r²SCAN run on C₃GeV₆ [P2₁/m, No. 11] finished: bandwidth of hyperbolic dispersion = 0.00 eV, chroma C* = 4, L* = 79, colour coordinate a* = 0.00, colour coordinate b* = 4, lowest principal plasma energy = 2.49 eV
r²SCAN run on B20 MnSi [P213] finished: bandwidth of hyperbolic dispersion = 0.00 eV, chroma C* = 3, L* = 75, colour coordinate a* = -3, colour coordinate b* = 2, lowest principal plasma energy = 2.86 eV
r2SCAN+rVV10 run on NbFeGe [P-62m] finished: bandwidth of hyperbolic dispersion = 0.00 eV, chroma C* = 4, L* = 78, colour coordinate a* = 1, colour coordinate b* = 4, lowest principal plasma energy = 1.42 eV
r²SCAN run on CrB-type scandium monosilicide [Cmcm, No. 63] finished: bandwidth of hyperbolic dispersion = 0.42 eV, chroma C* = 4, L* = 71, colour coordinate a* = 0.00, colour coordinate b* = -4, lowest principal plasma energy = 2.37 eV
r²SCAN run on Nb₅RhTa₆ [Immm, No. 71] finished: bandwidth of hyperbolic dispersion = 0.00 eV, chroma C* = 5, L* = 81, colour coordinate a* = 2, colour coordinate b* = 4, lowest principal plasma energy = 5.53 eV
r2SCAN+rVV10 run on OsPa₂ [I4/mcm, No. 140] finished: bandwidth of hyperbolic dispersion = 0.00 eV, chroma C* = 2, L* = 82, colour coordinate a* = 2, colour coordinate b* = 0.0, lowest principal plasma energy = 4.29 eV
r²SCAN run on LaMg4Zn2 [P42/mnm] finished: bandwidth of hyperbolic dispersion = 0.00 eV, chroma C* = 8, L* = 88, colour coordinate a* = -1, colour coordinate b* = 8, lowest principal plasma energy = 3.26 eV
r²SCAN run on Fe₄Ni [Fmmm, No. 69] finished: bandwidth of hyperbolic dispersion = 0.00 eV, chroma C* = 2, L* = 79, colour coordinate a* = 0.00, colour coordinate b* = 2, lowest principal plasma energy = 6.26 eV
r²SCAN run on Pd₆Te [R3̄m, No. 166] finished: bandwidth of hyperbolic dispersion = 0.00 eV, chroma C* = 4.4, L* = 81, colour coordinate a* = 2, colour coordinate b* = 4, lowest principal plasma energy = 3.91 eV
r²SCAN run on BaNb4O6 [P4/mmm] finished: bandwidth of hyperbolic dispersion = 0.00 eV, chroma C* = 13, L* = 71, colour coordinate a* = -2, colour coordinate b* = 12, lowest principal plasma energy = 2.93 eV
r2SCAN+rVV10 run on Ge2TeSe [Pm] finished: bandwidth of hyperbolic dispersion = 0.00 eV, chroma C* = 3, L* = 84, colour coordinate a* = -2, colour coordinate b* = 2, solar absorption efficiency of a flat surface = 40 %
r²SCAN run on TiCu3 [Pmmn] finished: bandwidth of hyperbolic dispersion = 0.00 eV, chroma C* = 5, L* = 76, colour coordinate a* = 2, colour coordinate b* = 5, lowest principal plasma energy = 3.18 eV
r²SCAN run on GaPd₂Te [P2₁/c, No. 14] finished: bandwidth of hyperbolic dispersion = 0.00 eV, chroma C* = 4.5, L* = 77, colour coordinate a* = -2, colour coordinate b* = 4, lowest principal plasma energy = 2.61 eV
r²SCAN run on Hf₂N₃Ti₂ [C2/m, No. 12] finished: bandwidth of hyperbolic dispersion = 0.00 eV, chroma C* = 5, L* = 75.8, colour coordinate a* = -1, colour coordinate b* = -5, lowest principal plasma energy = 3.26 eV
r²SCAN run on Cu₁₅Rh₂Sr₂ [R3̄m, No. 166] finished: bandwidth of hyperbolic dispersion = 0.00 eV, chroma C* = 4, L* = 83, colour coordinate a* = -2, colour coordinate b* = 3, lowest principal plasma energy = 3.12 eV
r2SCAN+rVV10 run on In4Sb3As [P-43m] finished: bandwidth of hyperbolic dispersion = 0.00 eV, chroma C* = 1, L* = 69, colour coordinate a* = 1, colour coordinate b* = 1, solar absorption efficiency of a flat surface = 61 %